DFT-HSE06 gives BaSrMgMoO6 (F-43m, #216) (remark: without LO-TO splitting) a top optical phonon of 832 cm⁻¹. SCAN predicts that WRu4Al3 (Pmmm) has a density of states within about 0.2 eV of the Fermi level of 0.381 states/eV per atom.